DFT results

Cu2FN (P-4m2), at 5 GPa; r²SCAN; a-axis lattice constant 2.836 Å; lattice parameter c 5.535 Å; mass per unit volume 5.971 g cm⁻³; average distance from each atom to its closest neighbor 1.920 Å; shortest bond length from F to its first coordination sphere 2.119 Å; first-shell F bond distance (max.) 2.119 Å
Y2Sc4InN7 (Cm), -0.75% uniaxial strain along [100]; DFT-LDA; a-axis lattice constant 14.03 Å; unit cell dimension b 3.249 Å; lattice parameter c 7.932 Å; mass per unit volume 5.657 g cm⁻³; average distance from each atom to its closest neighbor 2.226 Å; shortest bond length from Sc to its first coordination sphere 2.189 Å
AlLi2NiO4 (C2/m), -1.5% biaxial strain parallel to (001); GGA-PBEsol; a-axis lattice constant 9.475 Å; unit cell dimension b 2.800 Å; lattice parameter c 4.892 Å; mass per unit volume 4.245 g cm⁻³; average distance from each atom to its closest neighbor 1.946 Å; shortest bond length from Ni to its first coordination sphere 1.945 Å
GeAs2S2Te2 (Imm2), at 1 GPa; r²SCAN; a-axis lattice constant 5.398 Å; unit cell dimension b 5.679 Å; lattice parameter c 11.25 Å; mass per unit volume 5.219 g cm⁻³; average distance from each atom to its closest neighbor 2.424 Å; shortest bond length from Ge to its first coordination sphere 2.227 Å
W2Ti2S3Se5 (P3m1); PBE+D3(BJ); a-axis lattice constant 3.303 Å; lattice parameter c 24.67 Å; mass per unit volume 6.800 g cm⁻³; average distance from each atom to its closest neighbor 2.476 Å
ordered Sr0.5Ca0.5F2 (P4/mmm); GGA-PBE; a-axis lattice constant 4.018 Å; lattice parameter c 5.717 Å; mass per unit volume 3.664 g cm⁻³; average distance from each atom to its closest neighbor 2.440 Å
ordered GeTe0.5Se0.5 (Pmc21), -1.2% biaxial strain parallel to (001); rVV10; a-axis lattice constant 4.084 Å; unit cell dimension b 4.491 Å; lattice parameter c 11.94 Å; mass per unit volume 5.337 g cm⁻³; average distance from each atom to its closest neighbor 2.665 Å; shortest bond length from Ge to its first coordination sphere 2.589 Å
NbSi2Ti (Pmmm), uniaxial strain ε = +3% along [010]; DFT-LDA; a-axis lattice constant 3.459 Å; unit cell dimension b 3.852 Å; lattice parameter c 4.379 Å; mass per unit volume 5.604 g cm⁻³; average distance from each atom to its closest neighbor 2.589 Å; shortest bond length from Nb to its first coordination sphere 2.589 Å
C2TaV (P-6m2), uniaxial strain ε = -1% along [0001]; GGA-PBE; a-axis lattice constant 3.046 Å; lattice parameter c 5.015 Å; mass per unit volume 10.54 g cm⁻³; average distance from each atom to its closest neighbor 2.133 Å; shortest bond length from Ta to its first coordination sphere 2.218 Å; first-shell Ta bond distance (max.) 2.218 Å
Al2CNTi4 (P-3m1), uniaxial strain ε = -0.5% along [1-100]; GGA-PBEsol; a-axis lattice constant 2.994 Å; lattice parameter c 13.58 Å; mass per unit volume 4.264 g cm⁻³; average distance from each atom to its closest neighbor 2.260 Å; shortest bond length from Ti to its first coordination sphere 2.066 Å; first-shell Ti bond distance (max.) 2.081 Å [measured: unstrained Ti2AlC0.5N0.5 (alloy, hexagonal, P63/mmc): density = 4.2 g/cm³ (polycrystal, experimental density)]
GdMnSi2 (I41/amd); PBE+U; a-axis lattice constant 3.973 Å; lattice parameter c 34.97 Å
ordered MoS1.5Se0.5 (P3m1), uniaxial strain ε = -1% along [1-100]; PBE+D3(BJ); a-axis lattice constant 3.157 Å; lattice parameter c 12.25 Å; mass per unit volume 5.730 g cm⁻³; average distance from each atom to its closest neighbor 2.414 Å; shortest bond length from Mo to its first coordination sphere 2.389 Å; first-shell Mo bond distance (max.) 2.519 Å